Calculated properties

SevenNet-0 (machine-learned potential) predicts that Sn2Ge3SeTe4 (Imm2) has a volume of 29.4 Å³/atom.
PET-OMAD-S (machine-learned potential) gives an I-for-Te substitution in trigonal Pd2BiTe3 (P-3m1) (1 in 18) a substitution energy of 0.12 eV.
r2SCAN predicts that rhombohedral ZrNb2CrC4 (R3m) has a density of states within about 0.2 eV of the Fermi level of 0.272 states/eV per atom, a spin polarisation near the Fermi level of 12.38 % and a largest spin moment on one atom of 2.260 μB.
PBEsol gives the (001) surface of BaAu2VSe4 (I222) (8.3 Å film) a magnetic moment of 0.12 μB/atom.
PET-OMat-S+D3(BJ) (machine-learned potential) predicts that orthorhombic ordered InAs0.2Sb0.8 (Imm2) has an elastic Debye temperature of 187.7 K.
r2SCAN predicts that a (111) surface slab of platinum (about 9 Å thick) has a work function of 5.78 eV.
r2SCAN gives a neutral Cd-site vacancy (next to 2 Cl and 4 O) in monoclinic Cd5B3O9Cl (Cm) (36-atom cell, from the pure elements) a formation energy of 5.09 eV.
PBEsol predicts that a rhombohedral NiB4(11-20) slab (R-3m) (5.8 Å film) has a surface energy of 2.47 J/m2.
GAM gives a monoclinic CaTl2Br4(001) slab (C2/m) (15.8 Å film) a calculated smallest direct gap of 3.333 eV.
r²SCAN+SOC predicts that monoclinic La6P5S (C2/m) has a density of states within about 0.4 eV of the Fermi level of 0.201 states/eV per atom.
optB88-vdW predicts that a Ti-for-Ta substitution in tetragonal Ta2Ir2Au (P4/mbm) (25% Ti) has a density of states within about 0.4 eV of the Fermi level of 0.610 states/eV per atom.
HSE06 predicts that monoclinic Fe5Ni6Si (C2/m) has a density of states within about 0.4 eV of the Fermi level of 0.304 states/eV per atom, a spin polarisation near the Fermi level of -30.11 % and a largest spin moment on one atom of 3.284 μB.
PBEsol predicts that an orthorhombic MnSbS2Cl(010) slab (Pnma) (7.5 Å film) (remark: not the ground state) has a surface energy of 0.36 J/m2.
LDA predicts that orthorhombic Fe5GaSn2 (Cmmm) has a magnetic moment of 1.13 μB/atom.
PBEsol predicts that a trigonal Y2ZnGa3(11-20) slab (P3m1) (6.5 Å film) (remark: doubtful) has a density of states within about 0.2 eV of the Fermi level of 0.801 states/eV per atom.
r2SCAN predicts that a neutral Ta antisite on the vanadium site in trigonal TaNb4VC3 (P3m1) (36-atom cell, from the pure elements) has a formation energy of -0.40 eV.